Computed values

formula	case	functional	remark	adsorption-induced vacuum level shift ΔE_vac (relative to the surface without adsorbate) [eV]
hydroxylated monoclinic HfO2(-111), with 2.3 terminal OH and 2.3 bridging OH per nm²	reacted COS (turned into CHO2S (with OH from the slab, on Hf)), coverage 0.76 per nm²	r²SCAN on r²SCAN+rVV10 geometries	other products may be lower	-0.22
α-cristobalite SiO2 (101) with silanol number αOH = 4.9 nm⁻² (single silanols)	adsorbed product of the step O-Hf(NEtMe)3* + AcOH → O-Hf(NEtMe)2(OAc)* + HNEtMe (earlier: Hf(NEtMe)4 binds at O-H and loses NEtMe as HNEtMe), surface coverage 0.61 nm⁻²	r²SCAN on r²SCAN+rVV10 geometries	the product may have lower forms	-0.29